Computed values

The (111) surface of Zr2Ni6Cu (No. 12) (non-spin-polarized) was studied in DFT-r2SCAN, where its surface energy equals 2.4 J/m².
Within DFT-r2SCAN, the (111) surface of cadmium niobate (No. 227) (remark: may be polar) is found to have a surface energy of 1.8 J/m².
The (001) surface of Zn(SCN)2 (No. 12) was studied in DFT-r2SCAN (remark: perhaps lowered by a distortion), where its surface energy equals 0.0 J/m².
Within DFT-r2SCAN, the (211) surface of HgAuSeF (No. 51) is found to have a surface energy of 0.1 J/m².
The (100) surface of ZrCu4Ag (No. 216) was studied in DFT-PBEsol, where its surface energy equals 1.9 J/m².
The (100) surface of Zr2Co2Pb (P4/mbm) was studied in DFT-r2SCAN, where its surface energy equals 1.7 J/m².
Within DFT-r2SCAN, the (011) surface of InSi3C3N (No. 6) (remark: may be polar) is found to have a surface energy of 2.1 J/m².
Within DFT-r2SCAN, the (010) surface of orthorhombic perovskite cadmium hafnate is found to have a surface energy of 1.3 J/m².
The (010) surface of CuNbO3 (No. 12) was studied in DFT-r2SCAN, where its surface energy equals 0.8 J/m².
The (001) surface of Nd3NTe3 (Pnma) was studied in DFT-r2SCAN, where its surface energy equals 0.3 J/m².
The (211) surface of Sc3AuO (I4/mcm) was studied in DFT-r2SCAN, where its surface energy equals 1.6 J/m².
The (211) surface of Ag2HgSnTe4 (No. 121) was studied in r2SCAN+rVV10, where its surface energy equals 0.4 J/m².
Within r2SCAN+rVV10, the (110) surface of SrPtSi (No. 198) is found to have a surface energy of 1.3 J/m².
The (101) surface of Fe4Ge (I4/m) was studied in DFT-r2SCAN, where its surface energy equals 2.0 J/m².
Within DFT-r2SCAN, the (001) surface of B31 nickel monosilicide (non-spin-polarized) is found to have a surface energy of 1.9 J/m².
Within r2SCAN+rVV10, the (110) surface of Cu3GaTe4 (No. 121) is found to have a surface energy of 0.6 J/m².
Within DFT-r2SCAN, the (010) surface of MgGa2GeN4 (No. 31) is found to have a surface energy of 1.8 J/m².
Within DFT-r2SCAN, the (02-21) surface of Li2Sr2Mg15 (No. 166) is found to have a surface energy of 0.8 J/m².
Within DFT-r2SCAN, the (110) surface of CsTbTe4 (P4/nbm) is found to have a surface energy of 0.3 J/m².
The (101) surface of CaHgSn2P4 (No. 82) was studied in r2SCAN+rVV10 (remark: perhaps lowered by a distortion), where its surface energy equals 0.7 J/m².
The (100) surface of pyrochlore bismuth tin oxide was studied in DFT-r2SCAN, where its surface energy equals 1.2 J/m².
The (110) surface of YMgCo2Ni2 (No. 44) was studied in DFT-r2SCAN, where its surface energy equals 1.8 J/m².
Within r2SCAN+rVV10, the (110) surface of Ag3TaTe4 (P-43m) is found to have a surface energy of 0.5 J/m².
The (101) surface of LaPd2O4 (No. 88) was studied in DFT-r2SCAN, where its surface energy equals 1.4 J/m².